Calculated properties

r2SCAN meta-GGA gives orthorhombic RbCs₂F₃ [Immm] an electron effective mass of 0.44 m_e.
r²SCAN+rVV10 gives monoclinic CrCsP₂Se₂S₅ [C2] an electron effective mass of 4.80 m_e.
r2SCAN meta-GGA predicts that tetragonal CuBO₂ [I4̄2d] has an electron effective mass of 0.54 m_e.
r²SCAN+rVV10 predicts that trigonal K₃Br₂Cl [P3̄m1] has an electron effective mass of 0.41 m_e.
r²SCAN+U predicts that NaFeInF6 [P42nm] has an electron effective mass of 0.58 m_e.
r2SCAN meta-GGA predicts that LiCmW2O8 [P-1] has an electron effective mass of 8.90 m_e.
r2SCAN meta-GGA gives monoclinic K₅CsF₆ [C2/m] an electron effective mass of 0.52 m_e.
r2SCAN meta-GGA predicts that Rb2CaSi4O10 [P-1] has an electron effective mass of 0.51 m_e.
r²SCAN+rVV10 predicts that triclinic C₁₄H₁₁ClN₂OS [P1̄] has an electron effective mass of 5.70 m_e.
r2SCAN meta-GGA predicts that hexagonal LaHSe [P6₃/mmc] has an electron effective mass of 0.44 m_e.
r²SCAN+U+rVV10 gives monoclinic MnHgRbCl₅ [C2/c] an electron effective mass of 0.75 m_e.
r²SCAN+U+rVV10 predicts that monoclinic Sn₂CrF₆ [C2/c] has an electron effective mass of 2.80 m_e.
r²SCAN+rVV10 predicts that tetragonal Al₂MnTe₄ [P4̄2m] has an electron effective mass of 0.67 m_e.
r²SCAN+rVV10 predicts that triclinic C₁₂H₂₆Cl₂N₂O₄Pd [P1̄] has an electron effective mass of 12.00 m_e.
r2SCAN meta-GGA gives Na4CaP2 [R-3m] an electron effective mass of 0.19 m_e.
r²SCAN+rVV10 gives triclinic C₂₄H₃₈N₂O₄ [P1̄] an electron effective mass of 38.00 m_e.